First-principles data

| compound | symmetry | theory | remark | result | measured |
|---|---|---|---|---|---|
| LiBaInSb2 | I-4m2 | HSE | - | calculated smallest direct band-gap energy E$_{g}$,dir 0.57 eV | - |
| Nb3Co2Si | Fd-3m | r²SCAN | the magnetic order is undecided | magnetic moment 0.40 μB/atom | - |
| Si2C2O | R-3m | GGA-PBE | - | atomic volume 10.3 Å3/atom | - |
| Mn2O(PO4) | C2/c | HSE | - | magnetic moment 0.00 μB/atom | - |
| monoclinic TiS$_{3}$ | P2$_{1}$/m, monoclinic | DD-r2SCANH | - | DD-r2SCANH minimum direct gap minus fundamental gap 0.02 eV | - |
| cubic MgNiO$_{2}$ | Fd$\bar{3}$m, cubic | r2SCAN+U | - | atomic volume 9.2 Å3/atom | - |
| MgZn2As2 | P-3m1 | r²SCAN | - | magnetic moment 0.00 μB/atom | - |
| tetragonal Np$_{2}$Co$_{2}$In | P4/mbm, tetragonal | r²SCAN | - | largest site-resolved magnetic moment 3.44 μB; saturation magnetization 0.73 T; magnitude of the spin polarisation of the Fermi-level density of states 56 % | - |
| CoMoO(PO4) | C2/c | r2SCAN+U | - | ΔH$_{f}$ -2.08 eV per atom | - |
| orthorhombic EuB$_{2}$O$_{3}$F$_{2}$ | Pnma, orthorhombic | r²SCAN | - | calculated smallest direct band-gap energy E$_{g}$,dir 2.49 eV | - |
| orthorhombic SrBiO$_{2}$I | Cmcm, orthorhombic | GGA-PBE | - | ρ 6.29 g/cc; energy relative to competing phases -115 meV/atom; cohesive energy per atom 4.17 eV per atom | - |
| CrPd7C | I4mm | GGA-PBE | - | ρ 10.35 g/cc; energy relative to competing phases 110 meV/atom; cohesive energy per atom 4.15 eV per atom; total density of states (TDOS) at E$_{F}$ 0.77 per eV per atom | - |
| WNiB | Cmcm | r²SCAN | - | ρ 13.49 g/cc; cohesive energy per atom 6.55 eV per atom; total density of states (TDOS) at E$_{F}$ 0.487 per eV per atom | - |
| tetragonal CsCrF$_{3}$ | I4/mcm, tetragonal | r2SCAN+rVV10 | - | largest site-resolved magnetic moment 3.06 μB; saturation magnetization 0.00 T; energy gain of the FM state over the most stable alternative spin configuration -9 meV per magnetic atom | - |
| AuBr2ClCs | I4/mmm | r2SCAN+rVV10 | - | ΔH$_{f}$ -1.13 eV per atom | - |
| rhombohedral Y$_{2}$Mo$_{2}$Co$_{15}$ | R$\bar{3}$m, rhombohedral | r²SCAN | - | largest site-resolved magnetic moment 1.85 μB; saturation magnetization 1.12 T; magnitude of the spin polarisation of the Fermi-level density of states 35 %; energy gain of the FM state over the most stable alternative spin configuration 109 meV per magnetic atom | - |
| rhombohedral B$_{3}$O$_{3}$F$_{3}$ | R3, rhombohedral | r2SCAN+D4 | - | atomic volume 13.2 Å3/atom | - |
| rhombohedral NaTlO$_{2}$ | R$\bar{3}$m, rhombohedral | r²SCAN | - | atomic volume 13.4 Å3/atom | - |
| hexagonal B$_{2}$C$_{3}$N$_{2}$ | P$\bar{6}$, hexagonal | GGA-PBE | - | atomic volume 12.6 Å3/atom | - |
| orthorhombic CaBe(CO$_{3}$)$_{2}$ | C222$_{1}$, orthorhombic | HSE | - | magnetic moment 0.00 μB/atom | - |
| I-Cu$_{2}$WSe$_{4}$ | - | optB86b-vdW | - | ρ 6.31 g/cc; energy relative to competing phases 23 meV/atom | - |
| CsCuF5 | Cmc21 | r²SCAN | - | atomic volume 17.5 Å3/atom | - |
| Cu2NiCrO4 | P2/m | r2SCAN+U | - | magnetic moment 0.50 μB/atom | - |
| rhombohedral K$_{3}$Sb$_{2}$Te$_{3}$ | R3, rhombohedral | HSE | - | calculated smallest direct band-gap energy E$_{g}$,dir 2.20 eV | - |
| monoclinic CsInBiSb | C2/m, monoclinic | r2SCAN+rVV10 | - | rigidity modulus 7 GPa; Young modulus 18 GPa | - |
| LiB3O5 | P21 | GGA-PBE | - | calculated smallest direct band-gap energy E$_{g}$,dir 7.77 eV | LiB3O5 (Pna21): band gap = 7.75 eV (298 K, direct) |
| tetragonal KNi$_{4}$BeAs$_{2}$ | P4/mmm, tetragonal | GGA-PBEsol | - | magnetic moment 0.00 μB/atom | - |
| monoclinic MnSbO$_{4}$ | P2$_{1}$/c, monoclinic | r2SCAN+U | - | ΔH$_{f}$ -1.82 eV per atom | - |
| hexagonal Cs$_{3}$AgZn$_{2}$As$_{3}$ | P$\bar{6}$2m, hexagonal | r2SCAN+rVV10 | - | rigidity modulus 18 GPa; Young modulus 46 GPa | - |
| tetragonal CrFe$_{2}$B$_{2}$ | P4/mbm, tetragonal | GGA-PBE | - | ΔH$_{f}$ -0.23 eV per atom | - |
| Tl2Pt3SeS3 | Pm | r2SCAN+rVV10 | - | rigidity modulus 15 GPa; Young modulus 43 GPa | - |
| orthorhombic CsMnCrF$_{6}$ | Imma, orthorhombic | GGA-PBE | - | ΔH$_{f}$ -2.65 eV per atom | - |